First-principles data

Within PBEsol, the molybdenum vanadium carbide Mo2VC (space group #194) is found to have a lowest q = 0 optical phonon frequency ν_opt (minus sign if imaginary) of -42.13 cm-1.
Within SCAN+rVV10, Cd1 Ge1 Rb2 S4 (space group #82) is found to have a conduction-band effective mass of 0.38 m0.
Cu1 K4 O2 Rb1 Se1 (space group #123) was studied in HSE06, where its calculated bandgap energy equals 2.58 eV.
Br1 Cl5 Cs2 Ga2 (space group #1) (biaxial ε_∥ = -1%, (001) plane) was studied in PBEsol, where its average volume per atom equals 33.8 Å³ per atom.
Within HISS, AgCuIn4 (space group P4/mmm) is found to have a calculated bandgap energy of 0.00 eV.
intermetallic PdInSn (space group #131) was studied in LDA, where its average volume per atom equals 21.5 Å³ per atom.
Within LDA, the barium scandium tin oxide Ba2ScSnO6 (space group #225) is found to have a formation enthalpy of -2.90 eV per atom.
Within DD-PBE0, Al2 As2 In1 P1 (space group #156) is found to have a calculated smallest direct gap of 1.511 eV.
PbCdSn2Te4 (space group Pmmm) was studied in r²SCAN+rVV10, where its formation enthalpy equals -0.36 eV per atom.
Within PET-OMat-S (machine-learned potential), titanium nitride (TiN) (space group #187) (remark: without LO-TO splitting) is found to have a maximum zone-center phonon frequency (no LO-TO splitting) of 524 cm-1.
Within r2SCAN, BaSrBr2I2 (space group Imma) (remark: doubtful: the cell and its end members may not have kept one structure) is found to have an alloy formation enthalpy from the P4/nmm parent compounds BaBrI and SrBrI of 5.391 meV/atom.
Within PET-OMat-S (machine-learned potential), the zinc palladium platinum silicide Zn2Pd3PtSi4 (space group #5) is found to have an isotropic shear modulus μ (Hill approximation) of 43.55 GPa, a VRH Young's modulus of 116.7 GPa, an ω_max(Γ) of the simulation cell of 399.7 cm-1, an alloy formation enthalpy from the C2/m parent compounds ZnPt2Si2 and ZnPd2Si2 of -5.083 meV/atom, an isotropic Poisson ratio (VRH) of 0.340 and a longitudinal wave velocity of the polycrystalline aggregate of 4.836 km/s.
Within PET-OMat-S (machine-learned potential), ScNi4Sb (space group F-43m) is found to have an isotropic shear modulus μ (Hill approximation) of 44.02 GPa, a VRH Young's modulus of 119.5 GPa, an elastic stiffness c11 of 181.0 GPa, an elastic stiffness c12 of 118.1 GPa, an elastic stiffness c44 of 55.12 GPa and an isotropic Poisson ratio (VRH) of 0.357.
the erbium indium oxide Er3InO (space group #221) was studied in LDA (VWN), where its magnetic moment per atom equals 1.42 Bohr magnetons per atom.
C2 Ge1 Sc6 Si1 (space group #225) (biaxial ε_∥ = -1.6%, (001) plane) was studied in WC, where its average DOS within approximately ±0.2 eV of the Fermi level equals 0.459 states/eV per atom.
the strontium lanthanum hafnium oxide SrLa2HfO6 (space group #146) was studied in rMGGAC, where its conduction-band effective mass equals 0.72 m0.